DFT results

HSEsol gives the La-Li-Au compound LaLi₂Au₃ (No. 123) a N(E) within ~0.2 eV of E_F of 0.387 states/eV per atom.